First-principles data

With DFT-r2SCAN, we obtain for Mg7CrSn4N12 (Pmn21) a formation enthalpy of -0.62 eV per atom.
Calculations on monoclinic Ba6Sn2OS (P21/c) with DFT-r2SCAN yield a formation enthalpy of -1.49 eV per atom.
Calculations on monoclinic BiSbS4 (C2/m) with r2SCAN+rVV10 yield a formation enthalpy of -0.30 eV per atom.
Calculations on orthorhombic Ir3Ge2 (Pnma) with DFT-r2SCAN yield a formation enthalpy of -0.09 eV per atom.
Calculations on CaCu5-type YCu5 (P6/mmm) with DFT-r2SCAN yield a formation enthalpy of -0.19 eV per atom.
With DFT-r2SCAN, we obtain for stibiocolumbite (NbSbO4) a formation enthalpy of -2.30 eV per atom.
With r2SCAN+rVV10, we obtain for Y2SnTe4 (R-3m) a formation enthalpy of -1.21 eV per atom.
With DFT-r2SCAN, we obtain for Ag2GaBSe4 (I-4) a formation enthalpy of -0.33 eV per atom.